Computed values

Compound	Symmetry	System	Method	Remark	A_iso(¹³⁹La) [MHz]	¹³⁹La dipolar hyperfine term A_dip (A∥ = A_iso + 2A_dip) [MHz]
hexagonal La2O3	P-3m1	F on O's site next to Zr on La's site, charge -1, spin 1/2, on the O site with 6 La at a mean 2.73 Å, about C1 symmetry, nucleus: La with 7 O at 2.30 to 2.92 Å, 3.68 Å from the atom with the most spin	r2SCAN on HSE06 geometries	the cell is far too small for this state; the isotropic part lacks core polarization	8.92	6.86